Computed values

the gas-phase dissociative ionization e⁻ + CH2I2 → CHI2 + H⁺ + 2 e⁻
functional: ωB97M-V//ωB97X-D3(BJ)
thermochemical threshold Eth(0 K): 17.55 eV

gas-phase ion-pair formation e⁻ + InF3(thf) → InF3⁻ + THF⁺ + e⁻, thf: tetrahydrofuran
functional: PBE0-D3(BJ)//ωB97X-D3(BJ)
remark: not checked against measurements
thermochemical threshold Eth(0 K): 7.84 eV